DFT results

monoclinic ZrO2, tantalum–vacancy complex (TaZr–VO), charge 0, spin 1/2, on the O site with 4 Zr at a mean 2.21 Å, about C1 symmetry, nucleus: Zr with 7 O at 2.04 to 2.27 Å, 3.58 Å from the atom with the most spin; r²SCAN on HSE06 geometries (remark: not checked against measurements); e²qQ/h (⁹¹Zr): -21.9 MHz
HfZrO4 (Pc), W on Hf's site, polar orthorhombic phase, Hf and Zr in alternate (001) planes, charge -1, spin 3/2, about C1 symmetry, nucleus: Zr with 7 O at 2.05 to 2.29 Å, 3.42 Å from the atom with the most spin; DD-PBE0 on HSE06 geometries (remark: not checked against measurements); e²qQ/h (⁹¹Zr): 17.7 MHz